Calculated properties

Within r2SCAN, monoclinic SrLaZnRuO6 in P21 (temperature: 300) is found to have a τ_4ph⁻¹/τ_tot⁻¹ for heat-carrying modes (r2SCAN-BTE, T = 300 K) of 6.3 % and a mean free path above which phonons carry half of the heat at room temperature (Boltzmann transport, r²SCAN) of 34.9 nm.
monoclinic Sn5Te6 in C2/m (temperature: 300) was studied in r2SCAN, where its τ_4ph⁻¹/τ_tot⁻¹ for heat-carrying modes (r2SCAN-BTE, T = 300 K) equals 13.9 %, its mean free path above which phonons carry half of the heat at room temperature (Boltzmann transport, r²SCAN) equals 10.7 nm and its lattice thermal conductivity enhancement on isotopic purification at room temperature (r2SCAN) equals 0.4 %.